Simulation summary

formula & case & functional & remark & segregation energy from a substitutional site in bulk Ir (negative if bound) [eV] \\
\hline
Ir Σ5 (001) twist GB (fcc) with F & substitutional at the most open Ir site, one solute per 0.74 nm² & r2SCAN meta-GGA & this method missed its lab check & -0.97 \\
W at the coincidence interface of Ir(111) with O-terminated α-quartz SiO2(0001) & substituting on the most open Ir site, one solute atom per 0.83 nm², matched at 13:4 surface cells, rotated by 13.9°, SiO2 strained by -0.4% and -0.4% & r2SCAN meta-GGA & not checked against measurements; an idealized interface, with no sites tried inside the SiO2; the partner has distorted & 0.41 \\
S at the coincidence interface of Ir(111) with N-terminated TiN(111) & most stable interstitial site, one solute atom per 1.02 nm², matched at 16:13 surface cells, rotated by 13.9°, TiN strained by 0.8% and 0.8% & r2SCAN meta-GGA & not checked against measurements; an idealized interface, with no sites tried inside the TiN & -2.53 \\
Th dopant at the coincidence-site-lattice interface between Ir(111) and two stacked graphene sheets & substituting on the most compressed Ir site, one solute atom per 0.83 nm², matched at 13:16 surface cells, rotated by 13.9°, graphene strained by -0.5% and -0.5% & r2SCAN+rVV10 & not checked against measurements; an idealized interface, with no sites tried inside the graphene & -0.98 \\